DFT results

At the DFT-r2SCAN level, Ca5Ag12Zn2 (No. 12) shows a D(EF) of 0.38 per eV per atom.

According to DFT-r2SCAN, Mg5Ag3 (No. 140) has a D(EF) of 0.17 per eV per atom.

At the DFT-r2SCAN level, ZnCrSnSe4 (No. 74) shows a D(EF) of 0.38 per eV per atom.

According to DFT-r2SCAN, Ca8AgGa2 (C2/m) has a D(EF) of 0.58 per eV per atom.

At the DFT-r2SCAN level, YMg6Zn2 (P4/mmm) shows a D(EF) of 0.52 per eV per atom.

At the DFT-r2SCAN level, La2CuSn2 (C2/m) shows a D(EF) of 0.34 per eV per atom.

According to DFT-r2SCAN, MgNbGe (No. 129) has a D(EF) of 0.37 per eV per atom.

At the DFT-r2SCAN level, CoNiSi4 (R-3m) shows a D(EF) of 0.17 per eV per atom.

According to DFT-r2SCAN, Tm6Co2Ga (No. 71) has a D(EF) of 0.63 per eV per atom.

According to DFT-r2SCAN, Ca4AuSn3 (No. 25) has a D(EF) of 0.58 per eV per atom.

At the DFT-r2SCAN level, ScCo2Al (No. 225) shows a D(EF) of 0.31 per eV per atom.

At the DFT-r2SCAN level, Sc4GaC2As (No. 187) shows a D(EF) of 0.25 per eV per atom.

According to DFT-r2SCAN, MgHfCoNi (No. 216) has a D(EF) of 0.40 per eV per atom.

According to DFT-r2SCAN, Y2Ni5Ge3 (No. 36) has a D(EF) of 0.71 per eV per atom.

At the DFT-r2SCAN level, Fe2CoPt8 (No. 12) shows a D(EF) of 0.71 per eV per atom.

At the DFT-r2SCAN level, IrAgIn4 (No. 140) shows a D(EF) of 0.49 per eV per atom.